Calculated properties

| compound | symmetry | system | theory | result |
|---|---|---|---|---|
| tetragonal Pb2S2SeSn | I4/mmm | biaxial ε∥ = +0.75%, (001) plane | PBEsol | unit cell dimension a 4.210 angstrom; c-axis length 17.72 angstrom; mass density 7.152 g/cm3; average nearest-neighbor distance ⟨dNN⟩ 2.927 angstrom; minimum first-shell distance around S 2.887 angstrom; longest center-to-vertex distance in the S coordination polyhedron 2.979 angstrom |
| cubic AlCuTiW | F-43m | - | LDA+SOC | D(E) averaged from about 0.2 eV below to about 0.2 eV above EF 0.834 states/eV per atom; mean magnitude of the group velocity on the Fermi surface 1.997 10⁵ m/s |
| cubic BrH3K4 | Pm-3m | - | PBE | volume 29.2 Å³/atom |
| cubic PbSe4Sr3 | Pm-3m | - | PBEsol | bulk modulus K 47 GPa |
| hexagonal Li3P | P63/mmc | -1% biaxial strain in the (0001) plane | PBEsol | lowest zone-center optical phonon frequency (negative if imaginary) 132.9 cm-1 |
| orthorhombic ordered Si0.5Ge0.25Sn0.25 | Pmm2 | biaxial ε∥ = +0.75%, (001) plane | rev-vdW-DF2 | theoretical energy band gap 0.00 eV |
| tetragonal ordered Ge0.5Si0.5O2 | I-4 | - | HSE03 | theoretical energy band gap 6.40 eV |
| B2 AuLu | - | - | PBEsol | D(E) averaged from about 0.2 eV below to about 0.2 eV above EF 0.479 states/eV per atom; mean magnitude of the group velocity on the Fermi surface 7.145 10⁵ m/s; direction-averaged ωp 5.902 eV; product of resistivity and electron mean free path, averaged over directions 11.39 10⁻¹⁶ Ω m² |